Computed values

B on C's site next to O on C's site in 4H-SiC in P63mc (4H polytype, charge 0, spin 1/2, on the hexagonal site of C and the quasi-cubic site of C, about Cs symmetry, nucleus: C with 4 Si at 1.87 to 1.89 Å, 4.62 Å from the atom with the most spin) was studied in PBEsol on HSE06 geometries, where its ¹³C isotropic hyperfine parameter a_iso equals 15.2 MHz, its ¹³C anisotropic hyperfine parameter b (A∥ = a + 2b) equals 1.77 MHz and its spin-up minus spin-down electron count in the atom's Voronoi cell equals 0.018 electrons.

Within r2SCAN on HSE06 geometries, an O_C-V_C pair in diamond (C) (charge -2, spin 1, about Cs symmetry, nucleus: C with 4 C at 1.53 to 1.55 Å, 2.43 Å from the atom with the most spin) (remark: in a test radical the isotropic part was over 25% off the all-electron value) is found to have a ¹³C isotropic hyperfine parameter a_iso of 15.9 MHz and a ¹³C anisotropic hyperfine parameter b (A∥ = a + 2b) of 1.99 MHz.